DFT results

## rutile MgF2 in P42/mnm, Bi on Mg's site
r2SCAN results
nearest-neighbour distance dNN of Bi (neighbour: F), charge -3: 2.37 angstrom
Δr(Bi) from the lattice site, q = -3: 0.98 angstrom